DFT results

Q: What does PBEsol on rescaled r2SCAN geometries give for I at an interstitial site in orthorhombic RhSi (space group Pnma, orthorhombic) (energetically most favorable site, I supplied by HI precursor, H2 given off) (remark: not checked against measurements; the lowest interstitial has a host atom off its site, which may take a high barrier to reach; the small cell strains the interstitial, raising its energy)?
A: The solution energy (without zero-point energy) is 5.91 eV and the solution energy (with zero-point energy from r2SCAN) is 5.93 eV.

Task: estimate the DFT (r2SCAN) result for Ir on Ti's site in TiB2 (space group P6/mmm) (remark: not checked against measurements; may not be converged with the cell's size).
Answer: solution energy (against bulk Ir and bulk Ti) 5.31 eV

Q: What does PBEsol on r2SCAN geometries give for Sc replacing Mo in hexagonal MoP (space group P-6m2, hexagonal) (rich limits from the elemental reference phases or the onset of spontaneous vacancy formation, neglecting secondary compound phases) (remark: not checked against measurements)?
A: The solution energy (Mo-rich, Sc from bulk Sc) is -0.53 eV and the solution energy (P-rich, Sc from bulk Sc) is -2.06 eV.

Q: What does optB86b-vdW on r2SCAN geometries give for Li at an interstitial site in hexagonal TaN (space group P-6m2, hexagonal) (remark: not checked against measurements; a structure wasn't relaxed in its final electronic state)?
A: The solution energy (against bulk Li) is 3.07 eV.

Q: What does r2SCAN on r2SCAN+rVV10 geometries give for one CH4 molecule in GeS2 (amorphous) (most favorable site in one cell, center to nearest glass atom 2.98 Å before insertion, shortest contact after insertion 2.77 Å for H–S) (remark: not checked against measurements; a learned potential made the glass)?
A: The solution energy (from the free gas, negative if bound) is 0.13 eV.

Q: What does DFT (r2SCAN) give for I bound to the Si vacancy in cubic RuSi (space group Pm-3m, cubic) (I coordinated by 8 Ru and 6 Si, vacancy formation energy included, I referenced to I2 gas and removed Si to elemental Si) (remark: not checked against measurements)?
A: The solution energy (without zero-point energy) is 6.48 eV and the solution energy (with zero-point energy) is 6.50 eV.

Q: What does RPBE on r2SCAN geometries give for Ga on Ru's site in RuAl (space group Pm-3m) (rich limits set by the pure elements or spontaneous vacancies, ignoring other compounds) (remark: not checked against measurements)?
A: The solution energy (Ru-rich, Ga from bulk Ga) is 0.48 eV and the solution energy (Al-rich, Ga from bulk Ga) is -0.79 eV.

Task: estimate the PBEsol on r2SCAN geometries result for Sn at an interstitial site in orthorhombic Ni2Si (space group Pnma, orthorhombic) (remark: not checked against measurements; it pushes an atom of Si off its site).
Answer: solution energy (against bulk Sn) 5.07 eV

Task: estimate the PBEsol on r2SCAN geometries result for Ge on N's site in Nb2N (space group P-31m) (the lowest of the inequivalent sites) (remark: not checked against measurements).
Answer: solution energy (against bulk Ge and N2) 5.66 eV

Task: estimate the RPBE on r2SCAN geometries result for Ga on Ni's site in NiSi2 (space group Fm-3m) (rich limits set by the pure elements or spontaneous vacancies, ignoring other compounds) (remark: not checked against measurements).
Answer: solution energy (Ni-rich, Ga from bulk Ga) 3.16 eV and solution energy (Si-rich, Ga from bulk Ga) 2.22 eV

Q: What does RPBE on r2SCAN geometries give for Co on Ru's site in Ru2Al3 (space group I4/mmm) (remark: not checked against measurements)?
A: The solution energy (against bulk Co and bulk Ru) is 0.51 eV.

Q: What does RPBE on r2SCAN geometries give for Pt replacing N in tetragonal Ti2CN (space group I41/amd, tetragonal) (atomically ordered alloy) (remark: not checked against measurements)?
A: The solution energy (against bulk Pt and N2) is 5.83 eV.

Q: What does RPBE on r2SCAN geometries give for indium interstitial in amorphous Ni50Zr50 (inserted into the largest voids, then relaxed, average over sites) (remark: not checked against measurements; a learned potential made the glass)?
A: The solution energy (against bulk In) is 0.18 eV and the solution energy at the easiest hop's saddle (against bulk In) is 1.32 eV.

Q: What does PBEsol on r2SCAN geometries give for Sb replacing Si in orthorhombic TiSi2 (space group Cmcm, orthorhombic) (most stable of the symmetry-inequivalent sites) (remark: not checked against measurements)?
A: The solution energy (against bulk Sb and bulk Si) is 1.70 eV.

Task: estimate the rev-vdW-DF2 on r2SCAN+rVV10 geometries result for one HF molecule in amorphous GeSe2 (at one cell's lowest site, centred 2.86 Å from the nearest atom of the undisturbed glass, closest contact H to Se 2.14 Å) (remark: not checked against measurements; a learned potential made the glass).
Answer: solution energy (from the free gas, negative if bound) -0.52 eV

Q: What does RPBE on r2SCAN geometries give for Bi on Ta's site in Ta4N5 (space group I4/m) (rich limits set by the pure elements or spontaneous vacancies, ignoring other compounds) (remark: not checked against measurements)?
A: The solution energy (Ta-rich, Bi from bulk Bi) is 7.28 eV and the solution energy (N-rich, Bi from bulk Bi) is 5.51 eV.

Q: What does optB86b-vdW on r2SCAN geometries give for Ag replacing Rh in cubic RhAl (space group Pm-3m, cubic) (remark: not checked against measurements)?
A: The solution energy (against bulk Ag and bulk Rh) is 2.72 eV.

Q: What does optB86b-vdW on r2SCAN geometries give for Si replacing N in hexagonal VN (space group P-6m2, hexagonal) (remark: not checked against measurements)?
A: The solution energy (against bulk Si and N2) is 6.76 eV.

Q: What does DFT (r2SCAN) give for an extra Re atom in amorphous Ru80P20 (relaxed from the largest voids, mean over sites) (remark: not checked against measurements; a learned potential made the glass)?
A: The solution energy (against bulk Re) is 0.89 eV and the solution energy at the easiest hop's saddle (against bulk Re) is 2.11 eV.

Q: What does r2SCAN+rVV10 on rescaled r2SCAN geometries give for interstitial N in IrO2 (space group P42/mnm) (most stable site, N takes a site of O and pushes that atom out, N next to 1 O, host O displaced off the lattice sites, N taken from NH3 with release of H2) (remark: not checked against measurements)?
A: The solution energy (without zero-point energy) is 4.90 eV and the solution energy (with zero-point energy from r2SCAN) is 4.52 eV.

Task: estimate the PBEsol on r2SCAN geometries result for an extra Re atom in amorphous Ru50Zr50 (relaxed from the largest voids, mean over sites) (remark: not checked against measurements; a learned potential made the glass).
Answer: solution energy (against bulk Re) 0.75 eV and solution energy at the easiest hop's saddle (against bulk Re) 1.80 eV

Q: What does DFT (r2SCAN) give for antimony interstitial in amorphous Ir45Ta55 (inserted into the largest voids, then relaxed, average over sites) (remark: not checked against measurements; a learned potential made the glass)?
A: The solution energy (against bulk Sb) is 0.97 eV and the solution energy at the easiest hop's saddle (against bulk Sb) is 2.58 eV.

Task: estimate the DD-PBE0 on r2SCAN geometries result for one excess Fe atom in methyl-terminated silicate glass (SiCOH) having 2 methyl groups per 3 Si atoms (+1 charge state, Fermi level at the middle of the gap, averaged over supercells using the most stable site in each) (remark: not checked against measurements; the glass is a bond-switching model).
Answer: solution energy (against a free Fe atom) -1.29 eV

Task: estimate the optB86b-vdW on r2SCAN geometries result for Rh replacing N in tetragonal Ta4N3 (space group I4/mmm, tetragonal) (B1-derived structure with ordered vacancies, energetically preferred inequivalent site) (remark: not checked against measurements).
Answer: solution energy (against bulk Rh and N2) 6.71 eV